crystal	symmetry	case	theory	PBE E$_{a}$ for dissociative adsorption of N$_{2}$(g) [eV]	E$_{a}$ for N$_{2}$* dissociation (PBE) [eV]	PBE N$_{2}$ dissociation transition state energy E$_{TS}$ [eV]	DFT-PBE adsorption energy E$_{ads}$ of intact N$_{2}$ [eV]	adsorption energy of dissociated N$_{2}$ (neighboring fragments, PBE) [eV]
Zn$_{2}$Ba$_{3}$Li$_{3}$P$_{2}$	R3m	(0001) surface plane	PBE	0.70	1.24	0.70	-0.54	-0.65